First-principles data

When the reaction O-GaMe2* + iPrOH → O-GaMe(OiPr)* + CH4 (co-reactant's ligand exchange; following O-H* + GaMe3 → O-GaMe2* + CH4; the grafted Ga is bonded to one O and one OH of the surface) on α-cristobalite SiO2(101) with 4.9 single silanols per nm² (1.63 nm² cell) is calculated with HSE06-D3(BJ)//r2SCAN+rVV10 with a ωB97M-V cluster correction (remark: r2SCAN+rVV10 missed its lab check on barriers), the E$_a$ (from the adsorbed state) is 1.39 eV, the relative energy of the TS (separated reactants = 0) is 0.42 eV and the reverse activation barrier E$_a$,r with respect to the adsorbed products is 1.32 eV.